Simulation summary

- rhombohedral Ag3 In1 Y4 in R3̄m: r2SCAN real part of the relative permittivity at 633 nm -1.2, imaginary part of the relative permittivity at 633 nm 11
- orthorhombic Hf2 Ir3 Rh3 in Pmmm: r2SCAN real part of the relative permittivity at 633 nm -3.5, imaginary part of the relative permittivity at 633 nm 22
- Pd6Pt2Al in C2/m: r2SCAN real part of the relative permittivity at 633 nm -13, imaginary part of the relative permittivity at 633 nm 19
- monoclinic Ni3 Sc3 Si1 in C2/m: r2SCAN real part of the relative permittivity at 633 nm -3.6, imaginary part of the relative permittivity at 633 nm 19
- orthorhombic As4 Se1 Y5 in Immm: r2SCAN real part of the relative permittivity at 633 nm 9.6, imaginary part of the relative permittivity at 633 nm 5.8
- orthorhombic Pt1 Ti1 in Cmcm: r2SCAN real part of the relative permittivity at 633 nm 0.66, imaginary part of the relative permittivity at 633 nm 23
- tetragonal Sc1 Sn1 Y1 in P4/nmm: r2SCAN real part of the relative permittivity at 633 nm 3.3, imaginary part of the relative permittivity at 633 nm 20
- tetragonal Ga9 Sc2 Ti1 in P4/mmm: r2SCAN real part of the relative permittivity at 633 nm -0.18, imaginary part of the relative permittivity at 633 nm 37
- YPd3 in I4/mmm: r2SCAN real part of the relative permittivity at 633 nm 12, imaginary part of the relative permittivity at 633 nm 20
- tetragonal Cu2 Hg1 Sn1 Te4 in I4̄2m: r2SCAN+rVV10 real part of the relative permittivity at 633 nm 9.1, imaginary part of the relative permittivity at 633 nm 8.2
- tetragonal Ag1 Au3 Sb4 Sr2 in P4̄m2: r2SCAN+rVV10 real part of the relative permittivity at 633 nm 8.5, imaginary part of the relative permittivity at 633 nm 16
- tetragonal In8 La1 in I4/mmm: r2SCAN real part of the relative permittivity at 633 nm -35, imaginary part of the relative permittivity at 633 nm 28
- tetragonal Co1 Mo4 V5 in P4/mmm: r2SCAN real part of the relative permittivity at 633 nm -2.7, imaginary part of the relative permittivity at 633 nm 29
- tetragonal Ca2 Cu4 Ge3 Pt1 in P4̄m2: r2SCAN real part of the relative permittivity at 633 nm -12, imaginary part of the relative permittivity at 633 nm 13
- rhombohedral Ga4 Pd2 Rh1 Y1 in R3̄m: r2SCAN real part of the relative permittivity at 633 nm -3.6, imaginary part of the relative permittivity at 633 nm 15
- TiV2Ir in F-43m: r2SCAN real part of the relative permittivity at 633 nm 0.74, imaginary part of the relative permittivity at 633 nm 35